Calculated properties

compound  space group  theory  D(E) averaged from about 0.4 eV below to about 0.4 eV above E_F [states/eV per atom]
Ba2Zn  C2/m  SG4  0.987